Simulation summary

a Ge dangling bond (backed by two Ge and one Si) with added H near the interface of SiO2 on relaxed Si0.25Ge0.75(001), 0.5 Å into the Si0.25Ge0.75 from interface 2 / r2SCAN meta-GGA (remark: one site in one model; a lower structure may be missing; the same calculation in HSE06 missed its lab check) / binding energy (positive if bound) relative to interstitial H 8.6 Å into the Si0.25Ge0.75 (Fermi level at the VBM of Si0.25Ge0.75): 2.05 eV / binding energy (positive if bound) relative to interstitial H 8.6 Å into the Si0.25Ge0.75 (Fermi level at mid-gap of Si0.25Ge0.75): 1.91 eV / binding energy (positive if bound) relative to interstitial H 8.6 Å into the Si0.25Ge0.75 (Fermi level at the CBM of Si0.25Ge0.75): 1.44 eV